rev-vdW-DF2 gives CH3CH2I* → CH2CH2I* + H* on Ru(0001) precovered with 5.9 CH3/nm² (1.02 nm² cell) (remark: the saddle is mainly another motion than the bond's breaking; further bonds break past the saddle) a C-H distance in the transition state (breaking bond) of 1.17 Å, a magnitude of the transition state's imaginary frequency (rigid slab) of 38 cm-1, a net Bader charge on the adsorbate in the transition state of -0.06 e and a zero-point correction to the forward barrier of -0.10 eV.